DFT results

formula & symmetry & case & theory & remark & result \\
\hline
monoclinic gallium oxide & - & Ga vacancy defect (VGa), on the Ga site with 4 O neighbours at a mean 1.84 Å, net spin 2 μB at charge +1 and 1 μB at charge 0 & DD-r2SCAN & the same atoms are lower as another defect; one charge is never the lowest (negative U) & mass-weighted displacement ΔQ between charge states +1 and 0 3.29 amu^½ Å; largest atomic displacement between the +1 and 0 charge states 0.31 Å \\
monoclinic HfO2 & P21/c & F on O's site next to interstitial H, on the O site with 3 Hf neighbours at a mean 2.08 Å, net spin 1 μB at charge -1 and 0 μB at charge -2, in a metastable form at charge -2 & HSE06 hybrid DFT & one charge is never the lowest (negative U); one charge would lose its carrier to a band & mass-weighted displacement ΔQ between charge states -1 and -2 2.31 amu^½ Å; largest atomic displacement between the -1 and -2 charge states 0.15 Å \\
interstitial H near the interface of amorphous HfO2 on amorphous InGaZnO4 & - & 1.8 Å into the amorphous HfO2 from interface 1, bonded to 1 O at charge +1, bonded to 1 In + 1 Zn at charge -1 & HSE06 hybrid DFT & one site in one model; one charge is only metastable; its depth differs with its charge; this method missed its lab check; includes rebonding & mass-weighted displacement ΔQ between charge states +1 and -1 11.3 amu^½ Å \\
α-quartz SiO2 & P3221 & Mg on Si's site next to interstitial H, net spin 0 μB at charge +1 and 1 μB at charge 0, in a metastable form at charge 0 & HSE06 hybrid DFT & it has rearranged away from the named sites & mass-weighted displacement ΔQ between charge states +1 and 0 8.93 amu^½ Å; largest atomic displacement between the +1 and 0 charge states 0.97 Å \\
alpha-alumina & R$\bar{3}$c & substitutional Br impurity at the O site (BrO), net spin 1 μB at charge +2 and 0 μB at charge +1, in a metastable form at charge +1 & r2SCAN meta-GGA & one charge is never the lowest (negative U) & mass-weighted displacement ΔQ between charge states +2 and +1 1.61 amu^½ Å; largest atomic displacement between the +2 and +1 charge states 0.15 Å \\
β-silicon nitride & - & defect pair of a substitutional C impurity at the Si site and a H interstitial (C$_{\mathrm{Si}}$–H$_{\mathrm{i}}$), net spin 1 μB at charge -2 and 0 μB at charge -3, in a metastable form at charge -3 & HSE06 hybrid DFT & it has rearranged away from the named sites; one charge is never the lowest (negative U) & mass-weighted displacement ΔQ between charge states -2 and -3 2.19 amu^½ Å; largest atomic displacement between the -2 and -3 charge states 0.32 Å \\
4H-silicon carbide & - & Co interstitial (Co$_{\mathrm{i}}$), net spin 2 μB at charge +1 and 1 μB at charge 0, in a metastable form at charge +1 & r2SCAN meta-GGA & one charge is never the lowest (negative U) & mass-weighted displacement ΔQ between charge states +1 and 0 2.10 amu^½ Å; largest atomic displacement between the +1 and 0 charge states 0.24 Å \\
silicon-I & - & defect pair of a Si vacancy and a H interstitial (v$_{\mathrm{Si}}$–H$_{\mathrm{i}}$), net spin 1 μB at charge 0 and 2 μB at charge -1 & DD-r2SCAN & the spin is unsure & mass-weighted displacement ΔQ between charge states 0 and -1 3.45 amu^½ Å; largest atomic displacement between the 0 and -1 charge states 0.27 Å \\
monoclinic IGZO & P2/m & substitutional S impurity at the O site (SO), with its cations ordered, on the O site with 2 Ga + 2 Zn neighbours at a mean 1.99 Å, net spin 1 μB at charge +3 and 0 μB at charge +2, in a metastable form at charge +3 & r2SCAN meta-GGA & one charge is never the lowest (negative U); an unsure charge correction; one charge would lose its carrier to a band & mass-weighted displacement ΔQ between charge states +3 and +2 4.16 amu^½ Å; largest atomic displacement between the +3 and +2 charge states 0.36 Å \\
extra H atom at an interstitial site near the amorphous SiO$_2$/amorphous InGaZnO$_4$ interface & - & 1.5 Å into the amorphous SiO2 from interface 1, bonded to 1 O at charge +1, bonded to 1 In + 1 Zn at charge -1 & HSE06 hybrid DFT & one site in one model; one charge is only metastable; not converged with the cell's size; its depth differs with its charge; this method missed its lab check; includes rebonding & mass-weighted displacement ΔQ between charge states +1 and -1 15.4 amu^½ Å \\
monoclinic ZrO2 & P21/c & Rh on Zr's site, net spin 0 μB at charge -1 and 1 μB at charge -2 & r2SCAN meta-GGA & one charge is never the lowest (negative U) & mass-weighted displacement ΔQ between charge states -1 and -2 3.00 amu^½ Å; largest atomic displacement between the -1 and -2 charge states 0.41 Å \\
wurtzite zinc oxide & P6$_3$mc & substitutional N impurity at the O site (NO), net spin 2 μB at charge +3 and 1 μB at charge +2 & DD-r2SCAN & one charge is never the lowest (negative U) & mass-weighted displacement ΔQ between charge states +3 and +2 3.64 amu^½ Å; largest atomic displacement between the +3 and +2 charge states 0.22 Å \\
an O vacancy near the interface of HfO2/SiO2 on Si(110) & - & 1.6 Å into the amorphous SiO2 from interface 2, the first interface of SiO2 with HfO2, at a site bonded to 2 Si & HSE06 hybrid DFT & one site in one model; one charge is only metastable; not converged with the cell's size; this method missed its lab check; includes rebonding & mass-weighted displacement ΔQ between charge states +1 and 0 13.5 amu^½ Å \\
zinc-blende GaAs & F-43m & vacancy of Ga, net spin 2 μB at charge -1 and 1 μB at charge -2 & HSE06 hybrid DFT & - & mass-weighted displacement ΔQ between charge states -1 and -2 3.05 amu^½ Å; largest atomic displacement between the -1 and -2 charge states 0.12 Å \\
wurtzite gallium nitride & - & substitutional K impurity at the Ga site (KGa), net spin 1 μB at charge -1 and 0 μB at charge -2 & HSE06 hybrid DFT & - & mass-weighted displacement ΔQ between charge states -1 and -2 2.20 amu^½ Å; largest atomic displacement between the -1 and -2 charge states 0.19 Å \\
alpha-germanium & - & Bi-vacancy complex (BiGe–VGe), net spin 1 μB at charge 0 and 2 μB at charge -1 & HISS & the spin is unsure & mass-weighted displacement ΔQ between charge states 0 and -1 3.06 amu^½ Å; largest atomic displacement between the 0 and -1 charge states 0.17 Å \\
extra H atom at an interstitial site near the amorphous Al$_2$O$_3$/amorphous InGaZnO$_4$ interface & - & 5.2 Å into the amorphous Al2O3 from interface 2, bonded to 1 O at charge +1, bonded to 3 Al at charge -1 & HSE06 hybrid DFT & one site in one model; one charge is only metastable; its depth differs with its charge; this method missed its lab check; includes rebonding & mass-weighted displacement ΔQ between charge states +1 and -1 10.1 amu^½ Å \\
monoclinic HZO & Pc & substitutional Ga impurity at the Hf site (GaHf), net spin 1 μB at charge -2 and 0 μB at charge -3 & DD-r2SCAN & one charge is never the lowest (negative U); the same atoms are lower as another defect & mass-weighted displacement ΔQ between charge states -2 and -3 4.96 amu^½ Å; largest atomic displacement between the -2 and -3 charge states 0.40 Å \\
zinc-blende SiGe & - & defect pair of a substitutional Ga impurity at the Si site and a Si vacancy defect (GaSi–VSi), an ordered alloy, net spin 1 μB at charge -2 and 0 μB at charge -3 & r2SCAN meta-GGA & the same atoms are lower as another defect; the pair isn't bound at some charges; one charge would lose its carrier to a band & mass-weighted displacement ΔQ between charge states -2 and -3 2.20 amu^½ Å; largest atomic displacement between the -2 and -3 charge states 0.12 Å \\
interstitial H near the interface of amorphous HfO2 on amorphous Al2O3 & - & 0.8 Å into the amorphous Al2O3 from interface 2, bonded to 1 O at charge +1, bonded to 2 Hf at charge -1 & HSE06 hybrid DFT & one site in one model; not converged with the cell's size; its depth differs with its charge; this method missed its lab check; includes rebonding & mass-weighted displacement ΔQ between charge states +1 and -1 19.7 amu^½ Å \\
cubic diamond (carbon) & - & substitutional Os (OsC), net spin 0 μB at charge 0 and 1 μB at charge -1 & HISS & - & mass-weighted displacement ΔQ between charge states 0 and -1 2.00 amu^½ Å; largest atomic displacement between the 0 and -1 charge states 0.13 Å \\
wurtzite aluminum nitride & - & defect pair of a substitutional Be impurity at the Al site and an Al vacancy defect (BeAl–VAl), net spin 1 μB at charge -1 and 0 μB at charge -2 & DD-r2SCAN & the spin is unsure; may be a broken-symmetry spin state; the pair isn't bound at some charges & mass-weighted displacement ΔQ between charge states -1 and -2 1.07 amu^½ Å; largest atomic displacement between the -1 and -2 charge states 0.10 Å \\